## Ge2Pd3PtV2 (Pm)
GGA-PBEsol results
mean distance from the V site to its 8 nearest neighbours: 2.673 Å

## vanadium molybdenum selenide VMoSe4 (P2_1/m)
PBE+D3(BJ) results
mean distance from the V site to its 8 nearest neighbours: 2.678 Å

## Se2Te6VW3 (Pm)
PBE+D3(BJ) results
mean distance from the V site to its 8 nearest neighbours: 2.694 Å